Calculated properties

Crystal & Case & Method & Remark & Result \\
\hline
amorphous HfO$_{2}$ (6.7 OH per nm²) after substitution of F for OH at 6.7 per nm² & recoil ejection of HfF from the surface, E$_{kick}$ = 25.7 eV away from the surface along its normal, on HfF as a whole incl. bridging ligands, single run, 4 Hf-O, 2 Hf-F and 1 F-Hf anchoring bonds, Hf 3.49 Å below the topmost atom, 1.19 nm² cell, 0 K & r²SCAN molecular dynamics & a learned potential made the glass & ΔPE at 10.27 fs 2.01 eV; ΔPE at 21.75 fs 4.98 eV; ΔPE at 34.23 fs 6.84 eV; ΔPE at 47.89 fs 7.38 eV; ΔPE at 61.44 fs 9.14 eV; ΔPE at 78.47 fs 9.17 eV \\
initially bare Si(100), with buckled dimers (p(2×2)), after adding 13.5 F per nm² & one impact of a neutral 35 eV Ar atom, incident along the normal, aimed at a point 0.1 Å from the highest Si atom, on a line that passes 1.30 Å from F 0.8 Å above the top and 1.50 Å from F 0.6 Å above the top, slab at 0 K, depths below the host's highest atom, negative above it & r²SCAN molecular dynamics & one trajectory, not a mean & ΔPE at 53 fs 14.19 eV; ΔPE at 73.4 fs 19.82 eV; ΔPE at 92.7 fs 18.95 eV; ΔPE at 111.5 fs 19.65 eV; ΔPE at 153.7 fs 18.83 eV; ΔPE at 403 fs 13.58 eV \\